Calculated properties

Formula, Symmetry, System, Method, Remark, Result, measured
Ti3V2Mn3, Immm, -, MACE-MPA-0 (machine-learned potential), -, shear modulus (Hill average) 62.33 GPa; Young's modulus (Hill average) 167.1 GPa; Poisson's ratio (Hill average) 0.340; longitudinal speed of sound in a polycrystal 6.344 km/s; transverse speed of sound in a polycrystal 3.122 km/s; elastic Debye temperature 440.3 K, -
monoclinic PdSe4Sn, "C2/m, #12", starting from the P-1 structure, rVV10, -, shear modulus (Hill average) 18.04 GPa; Young's modulus (Hill average) 47.80 GPa; energy relative to the C2/m structure 0.00 meV/atom; Poisson's ratio (Hill average) 0.325, -
trigonal Hg3Se4Te2Zn3, "P3m1, #156", -, PET-OMAD-S (machine-learned potential), -, shear modulus (Hill average) 18.11 GPa; Young's modulus (Hill average) 48.58 GPa; elastic constant C11 78.90 GPa; elastic constant C12 36.81 GPa; elastic constant C13 34.45 GPa; elastic constant C33 90.32 GPa, -
Ag4InBi, F-43m, -, r2SCAN, doubtful, shear modulus (Hill average) 12.75 GPa; Young's modulus (Hill average) 36.22 GPa; elastic constant C11 89.15 GPa; elastic constant C44 14.61 GPa; Poisson's ratio (Hill average) 0.420; longitudinal speed of sound in a polycrystal 3.038 km/s, -
A15 AuTa3, "Pm-3n, #223", -, PET-MAD-S 1.6 (machine-learned potential), -, shear modulus (Hill average) 58.53 GPa; Young's modulus (Hill average) 157.6 GPa; elastic constant C11 310.1 GPa; elastic constant C12 100.9 GPa; elastic constant C44 38.85 GPa; Poisson's ratio (Hill average) 0.346, -
CSe2, Cmce, -, rVV10, -, shear modulus (Hill average) 3.49 GPa; Young's modulus (Hill average) 9.37 GPa; energy relative to the Pbcn structure -13.24 meV/atom; Poisson's ratio (Hill average) 0.343, -
tetragonal HfNTa2, "P4/nmm, #129", -, PET-OMAD-S (machine-learned potential), -, shear modulus (Hill average) 72.23 GPa; Young's modulus (Hill average) 193.6 GPa; elastic constant C11 270.1 GPa; elastic constant C12 159.4 GPa; elastic constant C13 169.9 GPa; elastic constant C33 282.5 GPa, -
Cs3Cu2I, P4/mmm, -, PBEsol, -, shear modulus (Hill average) 5.70 GPa; Young's modulus (Hill average) 14.52 GPa; elastic constant C11 20.98 GPa; elastic constant C12 8.66 GPa; elastic constant C13 2.72 GPa; elastic constant C33 25.97 GPa, -
triclinic Li2Rb2S4Zr, "P1, #1", -, MACE-MPA-0 (machine-learned potential), -, shear modulus (Hill average) 7.79 GPa; Young's modulus (Hill average) 20.05 GPa; highest zone-centre vibration of the computed cell 440.5 cm⁻¹; energy relative to the C222 order with 100% unlike pairs 88.13 meV/atom; Poisson's ratio (Hill average) 0.288; longitudinal speed of sound in a polycrystal 3.161 km/s, -
hexagonal Hf2N2Se, "P6_3/mmc, #194", -, BEEF-vdW, -, shear modulus (Hill average) 71.57 GPa; Young's modulus (Hill average) 186.5 GPa; elastic constant C11 262.1 GPa; elastic constant C12 139.9 GPa; elastic constant C13 92.00 GPa, -
monoclinic Al3Cd2MgSc6, "C2/m, #12", -, MACE-MPA-0 (machine-learned potential), -, shear modulus (Hill average) 41.35 GPa; Young's modulus (Hill average) 101.9 GPa; Poisson's ratio (Hill average) 0.233; longitudinal speed of sound in a polycrystal 5.471 km/s; transverse speed of sound in a polycrystal 3.229 km/s; elastic Debye temperature 386.5 K, -
orthorhombic HgLi2Se4Si, "Aem2, #39", -, PET-OMAD-S (machine-learned potential), -, shear modulus (Hill average) 12.66 GPa; Young's modulus (Hill average) 33.75 GPa; highest zone-centre vibration of the computed cell 438.1 cm⁻¹; energy relative to the I-42m order 4.284 meV/atom; Poisson's ratio (Hill average) 0.333; longitudinal speed of sound in a polycrystal 3.230 km/s, -
orthorhombic CdO3Ti, "Pnma, #62", -, r2SCAN, -, shear modulus (Hill average) 98.40 GPa; Young's modulus (Hill average) 255.5 GPa; Poisson's ratio (Hill average) 0.298; longitudinal speed of sound in a polycrystal 7.370 km/s; transverse speed of sound in a polycrystal 3.951 km/s, "shear modulus 98 GPa (perovskite, isotropic aggregate value), longitudinal speed of sound 7.22 km/s (perovskite structure, polycrystal, bulk density 6.331 g/cm3), transverse speed of sound 3.99 km/s (perovskite, isotropic aggregate)"
Na3RhO4, I4/mmm, -, MACE-MPA-0 (machine-learned potential), -, shear modulus (Hill average) 20.14 GPa; Young's modulus (Hill average) 53.91 GPa; elastic constant C11 147.0 GPa; elastic constant C12 62.66 GPa; elastic constant C13 17.30 GPa; elastic constant C33 67.58 GPa, -
Be2CuInTe4, I-42m, -, SevenNet-l3i5 (machine-learned potential), -, shear modulus (Hill average) 19.99 GPa; Young's modulus (Hill average) 52.31 GPa; elastic constant C11 62.78 GPa; elastic constant C12 37.98 GPa; elastic constant C13 35.89 GPa; elastic constant C33 64.61 GPa, -
tetragonal ordered PbMo0.5W0.5O4, "I-4, #82", -, PET-MAD-S 1.6 (machine-learned potential), -, shear modulus (Hill average) 23.03 GPa; Young's modulus (Hill average) 62.48 GPa; elastic constant C11 107.3 GPa; elastic constant C12 69.59 GPa; elastic constant C13 52.86 GPa; elastic constant C33 93.33 GPa, -
trigonal Co6Ge4Pt, "P3m1, #156", -, PET-OMat-S (machine-learned potential), -, shear modulus (Hill average) 42.01 GPa; Young's modulus (Hill average) 115.6 GPa; elastic constant C11 239.0 GPa; elastic constant C12 153.2 GPa; elastic constant C13 115.8 GPa; elastic constant C33 180.5 GPa, -
Gd3Si2, P4/mbm, -, PET-OMat-S (machine-learned potential), -, shear modulus (Hill average) 33.73 GPa; Young's modulus (Hill average) 84.43 GPa; elastic constant C11 109.8 GPa; elastic constant C12 36.89 GPa; elastic constant C13 36.67 GPa; elastic constant C33 76.90 GPa, -
LaIrCoSi2, I-4m2, -, MACE-MPA-0 (machine-learned potential), -, shear modulus (Hill average) 71.57 GPa; Young's modulus (Hill average) 180.9 GPa; elastic constant C11 218.9 GPa; elastic constant C12 80.38 GPa; elastic constant C13 90.66 GPa; elastic constant C33 188.9 GPa, -
tetragonal BrCl5Cs2Sn, "I4mm, #107", -, r2SCAN, -, shear modulus (Hill average) 6.60 GPa; Young's modulus (Hill average) 16.71 GPa; elastic constant C11 21.53 GPa; elastic constant C12 5.59 GPa; elastic constant C13 8.74 GPa, -
MgCd2Sn2Se5, R-3m, R-3m order with 20% unlike pairs, PET-OMAD-S (machine-learned potential), -, shear modulus (Hill average) 25.05 GPa; Young's modulus (Hill average) 65.78 GPa; highest zone-centre vibration of the computed cell 254.2 cm⁻¹; energy relative to the R3m order with 20% unlike pairs -0.238 meV/atom; Poisson's ratio (Hill average) 0.313; longitudinal speed of sound in a polycrystal 3.845 km/s, -
monoclinic ordered K0.5Rb2.5CuBr2, "C2/m, #12", -, PBEsol, -, shear modulus (Hill average) 5.97 GPa; Young's modulus (Hill average) 15.33 GPa; Poisson's ratio (Hill average) 0.284; longitudinal speed of sound in a polycrystal 2.494 km/s; transverse speed of sound in a polycrystal 1.370 km/s, -
Mg2ZrGeO6, R3, -, rigid-ion Morse (force field), -, shear modulus (Hill average) 105.6 GPa; Young's modulus (Hill average) 271.1 GPa; elastic constant C11 351.4 GPa; elastic constant C12 130.5 GPa; elastic constant C13 144.4 GPa; elastic constant C33 344.2 GPa, -
KBe4As2P, C2/m, -, SevenNet-0 (machine-learned potential), -, shear modulus (Hill average) 16.23 GPa; Young's modulus (Hill average) 43.37 GPa; Poisson's ratio (Hill average) 0.336; longitudinal speed of sound in a polycrystal 4.570 km/s; transverse speed of sound in a polycrystal 2.270 km/s; elastic Debye temperature 295.7 K, -